Crystal & Symmetry & Functional & avg. spin mag. moment per Mo (own + induced) [Bohr magnetons] \\
\hline
MoF$_5$ & Pbcm & r²SCAN+U+rVV10 & 1 \\